Compound; Case; Functional; Remark; Electron affinity [eV]
WMo3S8; isolated sheet, ε_biax = +0.8% in plane; DFT-PBE; -; 4.30
Sn2ZrS6; sheet, on the lattice of Sn2GeS6; DFT-HSE06; -; 5.52
MoSSe; isolated sheet; DFT (LDA); doubtful; 3.77
Sc2SeTe2; isolated sheet; DFT-PBE; doubtful; 4.62
GeSe; sheet; DFT-HSE06; -; 3.37
PbSnAs2; sheet; DFT-HSE06; doubtful; 3.33
NbAlAs2Br2; isolated sheet, ε_biax = +1.6% in plane; DFT-r2SCAN; doubtful; 5.09
dicesium selenide; isolated sheet; DFT-PBE; -; 1.03
aurous bromide; isolated sheet; DFT-r2SCAN; -; 3.15
TiSnS4; sheet, +2.4% biaxial strain in its plane; HSEsol; -; 6.32
NbAgCl6; isolated sheet; DFT-PBEsol; -; 5.29
ZrHf2S6; isolated sheet; DFT-HSE06; -; 4.96
SnZrS4; isolated sheet; DFT (LDA); -; 6.49
NiV2S5; isolated sheet, at the lattice parameters of Ta2NiS5; DFT-PBE; -; 5.66
dibismuth tritelluride; isolated sheet, ε_biax = -1% in plane; SCAN; -; 4.32
Bi2PbTe4; isolated sheet; LAK; -; 4.25
germanium monophosphide; isolated sheet, ε_biax = +0.5% in plane; DFT-PBEsol; -; 4.08
GaIn3Se3S; isolated sheet; DFT-r2SCAN; doubtful; 4.28
antimony(III) iodide; isolated sheet, ε_biax = +1.6% in plane; DFT-r2SCAN; -; 4.03
Zr2As2ClBr; isolated sheet; DFT-PBEsol; doubtful; 3.96
As4P3I3; isolated sheet; DFT-PBE; doubtful; 4.95
Pt4Tl2Bi3I3; sheet; DFT-r2SCAN; doubtful; 3.60
GaInSSe; isolated sheet; DFT-r2SCAN; doubtful; 3.70
BiSbSeTe2; sheet, -3% uniaxial strain along a shortest lattice vector; HSE06@PBE; -; 4.01